Simulation summary

optB86b-vdW gives RbLiCdO2 (P3m1) a calculated E<sub>g</sub> (direct) of 1.259 eV.

PBE0-1/3 gives Ca2PtO4 (Cmmm) a calculated E<sub>g</sub> (direct) of 5.123 eV.

HSE06 hybrid DFT gives GaSiO3 (P-31m) (+0.75% shear strain between [0001] and [11-20]) a calculated E<sub>g</sub> (direct) of 5.444 eV.

mBJ predicts that tetragonal ordered Cd<sub>0.8</sub>Mg<sub>0.2</sub>Se (I-4m2) (lattice fixed to that of Cd<sub>4</sub>MgS<sub>5</sub>) has a calculated E<sub>g</sub> (direct) of 2.466 eV.

HISS predicts that AgF2H (P63/mmc) has a calculated E<sub>g</sub> (direct) of 4.588 eV.

HSE06 hybrid DFT predicts that orthorhombic ZnBeS<sub>2</sub> (Pmn2<sub>1</sub>) has a calculated E<sub>g</sub> (direct) of 3.913 eV.

AM05 predicts that tetragonal Bi<sub>2</sub>O<sub>2</sub>Se (I4/mmm) (under uniaxial strain of +1% in the [001] direction) has a calculated E<sub>g</sub> (direct) of 1.484 eV.

HISS+SOC predicts that orthorhombic ordered Ga<sub>0.5</sub>Al<sub>0.5</sub>BSb<sub>2</sub> (Amm2) has a calculated E<sub>g</sub> (direct) of 0.533 eV.

LDA (VWN) predicts that Al2CO (R-3m) (at 12 GPa) has a calculated E<sub>g</sub> (direct) of 0.920 eV.

TASK predicts that rhombohedral AuK<sub>2</sub>Cs<sub>3</sub>Sb<sub>2</sub> (R-3m) (-1.2% equibiaxial strain in (0001)) has a calculated E<sub>g</sub> (direct) of 2.443 eV.

rMGGAC predicts that InNbF6 (Fm-3m) has a calculated E<sub>g</sub> (direct) of 3.042 eV.

DD-RSH-CAM predicts that tetragonal KO (P4<sub>2</sub>/mnm) has a calculated E<sub>g</sub> (direct) of 5.826 eV and a median optical excitation energy of 14.30 eV.

r2SCANh gives rhombohedral ordered Ba<sub>0.5</sub>Ca<sub>0.5</sub>S (R-3m) a calculated E<sub>g</sub> (direct) of 3.556 eV.

HSE06 hybrid DFT gives orthorhombic ordered Ca<sub>0.5</sub>Ba<sub>0.5</sub>TiO<sub>3</sub> (Amm2) a calculated E<sub>g</sub> (direct) of 4.291 eV.

HSE06 hybrid DFT predicts that monoclinic TiMgO<sub>3</sub> (C2/m) has a calculated E<sub>g</sub> (direct) of 5.588 eV. As measured, TiMgO3 (R-3) has a band gap of 3.7 eV (298 K).

Hartree-Fock+SOC predicts that tetragonal Ga<sub>3</sub>Os (P4<sub>2</sub>/mnm) (under 6 GPa) has a calculated E<sub>g</sub> (direct) of 6.328 eV.